We ran r2SCAN meta-GGA on RhPd2Zn3 (P4/mmm) (no spin) and found that its heat of formation is -0.58 eV atom⁻¹.

We ran HSE06 hybrid DFT on claudetite I (As2O3) and found that its calculated band gap E_g is 5.06 eV. Experimentally, it has a band gap of 4.0 eV (monoclinic).

We ran DFT (PBE) on CsNaAg4Te3 (P4/mmm) and found that its density ρ is 6.17 g/cm³, its energy relative to competing phases is 31 meV/atom and its E_coh is 2.55 eV atom⁻¹.

When ScB2C (Pbam) is calculated with r2SCAN meta-GGA, the density ρ is 3.51 g/cm³, the energy relative to competing phases is 19 meV/atom, the E_coh is 6.66 eV atom⁻¹ and the total density of states (TDOS) at E_F is 0.20 per eV per atom.